First-principles data

compound; symmetry; case; functional; remark; result
monoclinic HfO2; P21/c; Ca on Hf's site next to F on O's site, charge 0, spin 1/2, on the O site with 3 Hf at a mean 2.08 Å, about C1 symmetry, nucleus: Hf with 7 O at 1.98 to 2.30 Å, 2.12 Å from the atom with the most spin; hybrid DFT (HSE06); this charge is never the stable one; "spin density integrated over the atom's Voronoi cell -0.012 electrons; atomic s spin population ρs (PAW sphere) -0.001 electrons; atomic d spin population ρd (PAW sphere) -0.012 electrons"
reaction 2/11 Co(s) + Zn(C2H5)2(g) → 1/11 Co2Zn11(s) + 3/2 C(s) + 5/2 CH4(g); -; -; RPBE//rev-vdW-DF2; this method missed its lab check, putting depositions too far uphill; "ZPE-uncorrected reaction energy (electronic energies only) -1.93 eV; ΔG_rxn (200 °C, each gas at 1 bar) -2.69 eV; ΔG_rxn (300 °C, each gas at 1 bar) -2.83 eV; ΔG_rxn (400 °C, each gas at 1 bar) -2.96 eV"